Simulation summary

Compound	Symmetry	System	Theory	Result
Co₃GeAs₂	Pnma	-	DFT (r2SCAN)	formation energy -0.18 eV per atom
SrBe₂N₂	I4/mcm	(100) face	DFT (r2SCAN)	semilocal ionisation energy 3.30 eV; semilocal electron affinity 0.96 eV
HgCd₃Te₄	I-42m	H interstitial (Hᵢ)	the study of a defect (r2SCAN+rVV10, against HSE06's band edges)	defect's formation energy in mid-gap, under the growth that favours it 1.71 eV
ZrTi₃Si₂	Fmm2	-	DFT (r2SCAN)	formation energy -0.70 eV per atom
ZnTiN₂	Pmc2₁	-	r2SCAN+rVV10	volume 11.9 Å³ per atom
wurtzite-derived Zn2SbN3	Cmc21	-	r2SCAN+rVV10	net magnetic moment 0.00 μB per atom
K₆Li₄O₅	P222₁	-	hybrid DFT (HSE06)	net magnetic moment 0.00 μB per atom
KZr₄N₅	R-3m	(0001) face	r2SCAN+rVV10	work function 2.56 eV